Computed values

Within DFT-PBEsol, YGaN2 (space group R-3m) is found to have a V/N of 11.8 A^3/atom.